DFT results

Crystal	System	Method	Remark	Result
clean β-Ga2O3(010) surface	surface O atom (bonded to Ga, and to Mo of the adsorbate; 1.0 Å above the adsorbate-free surface's top heavy atom) beside reacted MoF6 (split into F4Mo (on Ga and O) and 2 × F (on Ga)), surface coverage 0.73 nm⁻²	PBEsol ΔSCF on r2SCAN+rVV10 geometries	its lab check passed, but had no case like this; the surface is metastable, as it has a lower form; other products may be lower; less sure, as electrons probably drifted into a level that the hole pulls down	BE(O 1s) relative to E_vac of the surface prior to adsorption (single-line experimental calibration) 538.21 eV; O 1s chemical shift referenced to the substrate's own O 1s line 1.78 eV
hydroxylated anatase TiO2(001) surface (4.7 terminal OH/nm²)	surface O atom (bonded to Ti, and to Ti of the adsorbate; 0.3 Å above the adsorbate-free surface's top heavy atom) beside the adsorbed product of the step O-H* + Ti(OEt)4 → O-Ti(OEt)3* + EtOH, surface coverage 0.78 nm⁻²	r2SCAN ΔSCF on r2SCAN+rVV10 geometries	its lab check passed, but had no case like this; the real surface's full reconstruction is left out; the product may have lower forms	BE(O 1s) relative to E_vac of the surface prior to adsorption (single-line experimental calibration) 535.38 eV; O 1s chemical shift referenced to the substrate's own O 1s line -0.28 eV; initial-state component of the O 1s binding energy shift with respect to the substrate line -0.50 eV; final-state (screening) contribution to the O 1s binding energy shift from the substrate line 0.22 eV
bare wurtzite ZnO(10-10)	surface O atom (bonded to 3 Zn, and to Sn of the adsorbate; 0.1 Å below the adsorbate-free surface's top heavy atom) beside the adsorbed product of the step Sn(NMe2)4 → Sn(NMe2)3* + NMe2*, coverage 0.75 per nm²	r2SCAN ΔSCF on r2SCAN+rVV10 geometries	its lab check passed, but had no case like this; the product may have lower forms	BE(O 1s) relative to E_vac of the surface prior to adsorption (single-line experimental calibration) 535.54 eV; O 1s chemical shift referenced to the substrate's own O 1s line 0.07 eV; initial-state component of the O 1s binding energy shift with respect to the substrate line 0.05 eV; final-state (screening) contribution to the O 1s binding energy shift from the substrate line 0.02 eV
clean C54 TiSi2(001) surface	O atom (bonded to Si and Ti of the surface) of reacted Co(CO)3(NO) (split into C3CoO3 (on Si and Ti), N (on Si and Ti) and O (on Si and Ti)), surface coverage 0.64 nm⁻²	PBEsol ΔSCF on r2SCAN+rVV10 geometries	its lab check passed, but had no case like this; the thin slab distorts; the surface is metastable, as it has a lower form; other products may be lower	BE(O 1s) relative to the Fermi edge with single-line experimental calibration 530.23 eV
hydroxylated α-Al2O3(0001) (15.3 bridging OH/nm²)	O atom (in a molecule with no bond to the surface; bonded to H and C; accepting 2 H bonds from O, donating an H bond to O) of intact adsorbed BuOH, surface coverage 0.73 nm⁻²	HSE06 ΔSCF on r2SCAN+rVV10 geometries	-	BE(O 1s) relative to E_vac of the surface prior to adsorption (single-line experimental calibration) 536.69 eV; O 1s chemical shift referenced to the substrate's own O 1s line 2.53 eV
fluorinated monoclinic HfO2(001), with 7.6 bridging F per nm²	surface O atom (bonded to 2 Hf, and to C of the adsorbate; 0.1 Å below the adsorbate-free surface's top heavy atom) beside intact adsorbed hexafluoroacetylacetone (enol), coverage 0.95 per nm²	HSE06 ΔSCF on r2SCAN+rVV10 geometries	its lab check passed, but had no case like this; one of several forms of this termination; the surface is metastable, as it has a lower form; at best metastable, as a reacted form is lower	BE(O 1s) relative to E_vac of the surface prior to adsorption (single-line experimental calibration) 538.05 eV; O 1s chemical shift referenced to the substrate's own O 1s line 1.57 eV
bare In0.5Ga0.5As(110)	O atom (bonded to C, and to Ga of the surface) of intact adsorbed HCOOH, coverage 0.69 per nm²	r2SCAN ΔSCF on r2SCAN+rVV10 geometries	its lab check passed, but had no case like this; the alloy is an ordered stand-in; less sure, as electrons probably drifted into a level that the hole pulls down	BE(O 1s) relative to E_vac of the surface prior to adsorption (single-line experimental calibration) 537.81 eV
AlN(10-10), with one OH on each top Al and one H on each top N	surface O atom (bonded to H and Al, and to Zr of the adsorbate; donating an H bond to O; level with the adsorbate-free surface's top heavy atom; one of 2 alike) beside intact adsorbed ZrCl4, coverage 1.08 per nm²	r2SCAN ΔSCF on r2SCAN+rVV10 geometries	its lab check passed, but had no case like this; the surface is metastable, as it has a lower form	BE(O 1s) relative to E_vac of the surface prior to adsorption (single-line experimental calibration) 536.95 eV
monoclinic HfO2(010) between Mo(110) electrodes with 5.6 more O per nm²	O atom (bonded to 2 Hf at 2.10 to 2.11 Å and 2 Mo at 2.12 to 2.18 Å; 2.6 Å from the defect's centre; 1.7 Å into the monoclinic HfO2(010) from the electrode's outer plane) at interstitial O (1.5 Å outside the electrode's outer plane) in a stack	r2SCAN ΔSCF	atoms' shifts narrowly missed their lab check; one small model of the interface; the oxide's binding energies are probably too high	O 1s XPS peak position in binding energy (EF = 0, calibrated to one measured peak) 530.59 eV
β-Si3N4(0001) with 6.0 F and 6.0 NH per nm²	O atom (bonded to C and Al; accepting an H bond from N) of intact adsorbed AlMe2(OiPr), coverage 0.67 per nm²	r2SCAN ΔSCF on r2SCAN+rVV10 geometries	its lab check passed, but had no case like this; at best metastable, as a reacted form is lower	BE(O 1s) relative to E_vac of the surface prior to adsorption (single-line experimental calibration) 535.79 eV
hydroxylated rutile SnO2(110) slab, 4.7 terminal OH and 4.7 μ-OH per nm²	surface O atom (bonded to 2 Sn, and to Ga of the adsorbate; 0.7 Å below the adsorbate-free surface's top heavy atom; one of 2 alike) beside the adsorbed product of the step O-H* + O-GaMe2* → (O)2GaMe* + CH4 (earlier: GaMe3 binds at O-H and loses Me as CH4), surface coverage 0.78 nm⁻²	PBEsol ΔSCF on r2SCAN+rVV10 geometries	its lab check passed, but had no case like this; the product may have lower forms	BE(O 1s) relative to E_vac of the surface prior to adsorption (single-line experimental calibration) 535.44 eV; O 1s chemical shift referenced to the substrate's own O 1s line -0.50 eV
silanol-terminated SiO2 (α-cristobalite, (101) face) with 4.9 single ≡Si–OH sites per nm²	surface O atom (bonded to Si, and to Co of the adsorbate; 0.4 Å below the adsorbate-free surface's top heavy atom) beside the adsorbed product of the step O-H* + Co(iPr-amd)2 → O-Co(iPr-amd)* + HiPr-amd (iPr-amd = N,N'-diisopropylacetamidinato), surface coverage 0.61 nm⁻²	PBEsol ΔSCF on r2SCAN+rVV10 geometries	its lab check passed, but had no case like this; the product may have lower forms	BE(O 1s) relative to E_vac of the surface prior to adsorption (single-line experimental calibration) 535.68 eV; O 1s chemical shift referenced to the substrate's own O 1s line -2.26 eV
bare InP(110) surface	O atom (in CH3O; bonded to C, and to In of the surface) of the adsorbed product of the step MeOH → OMe* + H* (MeOH dissociates at a bond to H), surface coverage 0.68 nm⁻²	HSE06 ΔSCF on r2SCAN+rVV10 geometries	its lab check passed, but had no case like this; the product may have lower forms	BE(O 1s) relative to E_vac of the surface prior to adsorption (single-line experimental calibration) 534.45 eV
Ir(111), with a quarter layer of O in fcc hollows (2×2)	surface O atom (bonded to 3 Ir, and to B of the adsorbate; level with the adsorbate-free surface's top heavy atom) beside intact adsorbed BMe3, coverage 0.98 per nm²	RPBE ΔSCF on r2SCAN+rVV10 geometries	its lab check passed, but had no case like this	BE(O 1s) relative to the Fermi edge with single-line experimental calibration 530.75 eV
adsorbate-free Al (111) facet	O atom (bonded to 3 Al of the surface; one of 2 alike) of the adsorbed product of the step O2 → O* + O* (O2 dissociates at its O-O bond), surface coverage 0.91 nm⁻²	PBEsol ΔSCF on r2SCAN+rVV10 geometries	its lab check passed, but had no case like this; the product may have lower forms	BE(O 1s) relative to the Fermi edge with single-line experimental calibration 531.12 eV
hydroxylated m-ZrO2(-111) at a bridging OH coverage of 4.5 nm⁻²	O atom (bonded to O and 3 Zr of the surface) of adsorbed atomic O, surface coverage 0.75 nm⁻²	r2SCAN ΔSCF on r2SCAN+rVV10 geometries	its lab check passed, but had no case like this; a bond of the surface opens; less sure, as electrons probably drifted into a level that the hole pulls down	BE(O 1s) relative to E_vac of the surface prior to adsorption (single-line experimental calibration) 536.97 eV; O 1s chemical shift referenced to the substrate's own O 1s line 2.31 eV; final-state (screening) contribution to the O 1s binding energy shift from the substrate line 0.38 eV
bare hexagonal La2O3(0001)	surface O atom (bonded to 2 La, and to Mo of the adsorbate; 1.0 Å above the adsorbate-free surface's top heavy atom) beside intact adsorbed MoF6, coverage 0.83 per nm²	r2SCAN ΔSCF on r2SCAN+rVV10 geometries	its lab check passed, but had no case like this; partly dissociated, with a bond stretched by over 18%; at best metastable, as a reacted form is lower; a bond of the surface opens; a little less sure, as it converged slowly	BE(O 1s) relative to E_vac of the surface prior to adsorption (single-line experimental calibration) 536.12 eV
bare MgO(100) surface	surface O atom (bonded to 4 Mg, and to N of the adsorbate; 0.6 Å above the adsorbate-free surface's top heavy atom) beside reacted NF3 (split into FN (on Mg and O) and 2 × F (on Mg)), surface coverage 0.71 nm⁻²	r2SCAN ΔSCF on r2SCAN+rVV10 geometries	its lab check passed, but had no case like this; other products may be lower; less sure, as electrons probably drifted into a level that the hole pulls down	BE(O 1s) relative to E_vac of the surface prior to adsorption (single-line experimental calibration) 539.01 eV; O 1s chemical shift referenced to the substrate's own O 1s line 5.14 eV; final-state (screening) contribution to the O 1s binding energy shift from the substrate line 0.01 eV
zinc-blende ZnS(110) at 1 ML H2S (one per top Zn), a third of it split into SH and H	O atom (in HO2; bonded to H and O; donating an H bond to S) of reacted O3 (split into HO2 (with H from the slab, on S) and HOS (with SH from the slab, on Zn)), surface coverage 0.82 nm⁻²	HSE06 ΔSCF on r2SCAN+rVV10 geometries	its lab check passed, but had no case like this; the surface is metastable, as it has a lower form; other products may be lower; less sure, as electrons probably drifted into a level that the hole pulls down	BE(O 1s) relative to E_vac of the surface prior to adsorption (single-line experimental calibration) 538.13 eV
bare diamond(100), with symmetric dimers (2×1)	O atom (in C2H3O2; bonded to C, and to C of the surface; one of 2 alike) of reacted acetic acid (split into C2H3O2 (on C) and H (on C)), coverage 0.99 per nm²	PBEsol ΔSCF on r2SCAN+rVV10 geometries	other products may be lower	BE(O 1s) relative to E_vac of the surface prior to adsorption (single-line experimental calibration) 537.61 eV
amorphous Ta2O5 with 4.7 OH per nm²	surface O atom (bonded to 2 H and Ta; donating an H bond to O; 2.0 Å below the adsorbate-free surface's top heavy atom) beside reacted SiH2Cl2 (split into ClH2Si (on O) and Cl (on Ta)), coverage 0.79 per nm²	r2SCAN ΔSCF on r2SCAN+rVV10 geometries	its lab check passed, but had no case like this; one small patch, and a learned potential made the glass; the surface is metastable, as it has a lower form; other products may be lower	BE(O 1s) relative to E_vac of the surface prior to adsorption (single-line experimental calibration) 539.12 eV; O 1s chemical shift referenced to the substrate's own O 1s line 3.88 eV; initial-state component of the O 1s binding energy shift with respect to the substrate line 1.65 eV; final-state (screening) contribution to the O 1s binding energy shift from the substrate line 2.23 eV